First-principles data

Compound, System, Functional, Remark, Hole barrier (interface that the polarization points toward) [eV]
"MoN/o-Hf₀.₅Zr₀.₅O₂/MoN stack in short circuit ((001)-oriented Pca2_1 film, N-terminated (0001) electrodes)", "ferroelectric: ordered alloy, 8 cation layers, single domain, electrodes: NiAs-type MoN strained to the ferroelectric, interfaces: abrupt, polarization reference: cubic fluorite", TASK on r²SCAN+rVV10 geometries, the same calculation in HSE06 missed its lab check; the electrode is strained by up to 8.1%; an electrode reconstructed, 1.66
"TiB₂/o-Hf₀.₅Zr₀.₅O₂/TiB₂ stack in short circuit ((001)-oriented Pca2_1 film, B-terminated (0001) electrodes)", "ferroelectric: ordered alloy, 8 cation layers, single domain, electrodes: AlB₂-type TiB₂ strained to the ferroelectric, interfaces: abrupt, polarization reference: cubic fluorite", HSE06 band edges on the r²SCAN+rVV10 line-up, this method missed its lab check, 2.40